compound, space group, case, functional, volume per atom [Å^3/atom]
NiWS4, "P2/c, monoclinic", -, PBEsol, 16
RaMgPH, "P3m1, trigonal", +0.5% (0001) biaxial strain, r2SCAN, 23
Cd3Hg2Se5, "R3m, rhombohedral", -1% (10-10) biaxial strain, PBEsol, 28
SnPb2CGe2, "I-4m2, tetragonal", -, MS-B86bl, 27
Mg3Mo2WRh6, Cmmm, -, SOGGA, 14
Pt2PdAl, "P4/mbm, tetragonal", -, optB88-vdW, 15
Hf4NbMoC6, "C2/m, monoclinic", -, PBEsol, 12
Sn2PtS3Se3, "Cm, monoclinic", at 1 gigapascals, vdW-DF2, 25
Sc3Se2S, "Immm, orthorhombic", +1% uniaxial deformation along [001], HSE06, 19
Ag2UO4, "I4/mmm, tetragonal", -, HSE06, 16
KCaBi, "P4/nmm, tetragonal", -, MS1, 42
AgCu, P4/nmm, -, r2SCAN, 14